MgZnO<sub>2</sub> [P-4m2], (001) plane strained biaxially by -3%; SevenNet-l3i5+D3(BJ) (machine-learned potential); energy relative to the unstrained structure: 6.824 meV atom⁻¹; mean biaxial stress (tension positive): -3.168 GPa
HfTa<sub>2</sub>C<sub>3</sub> [Immm], (001) biaxial strain, ε<sub>∥</sub> = -1.5%, ε<sub>⊥</sub> = 0; PET-OMAD-S (machine-learned potential); energy relative to the unstrained structure: 11.11 meV atom⁻¹; mean biaxial stress (tension positive): -10.88 GPa
HfZrTi<sub>2</sub>S<sub>8</sub> [P3m1], (0001) plane strained biaxially by +4.5%; PET-MAD-S 1.6+D3(BJ) (machine-learned potential); energy relative to the unstrained structure: 39.70 meV atom⁻¹; mean biaxial stress (tension positive): 6.281 GPa
La2FeAlO6 [R-3], -1.5% biaxial strain in the (0001) plane; SevenNet-l3i5 (machine-learned potential); energy relative to the unstrained structure: 5.032 meV atom⁻¹; mean biaxial stress (tension positive): -4.103 GPa
Y<sub>3</sub>Sc<sub>2</sub>GaN<sub>6</sub> [P3m1], (11-20) plane strained biaxially by +0.8%; MACE-MPA-0 (machine-learned potential); energy relative to the unstrained structure: 1.871 meV atom⁻¹; mean biaxial stress (tension positive): 2.834 GPa
Li<sub>2</sub>TaAsO<sub>6</sub> [R3], (0001) plane strained biaxially by +2.4%; PET-OMat-S (machine-learned potential); energy relative to the unstrained structure: 8.732 meV atom⁻¹; mean biaxial stress (tension positive): 5.892 GPa
WMoSe<sub>4</sub> [P-6m2], strained +2.4% in shear between [1-100] and [11-20]; PBE+D3(BJ); energy relative to the unstrained structure: 2.739 meV atom⁻¹; shear component of the stress tensor: 1.847 GPa
Sb<sub>4</sub>SeTe<sub>5</sub>, freestanding sheet, +1% in-plane biaxial strain; PET-MAD-S 1.6 (machine-learned potential); energy relative to the unstrained structure: 1.414 meV atom⁻¹; avg. in-plane σ<sub>2D</sub> (tension > 0): 0.711 N/m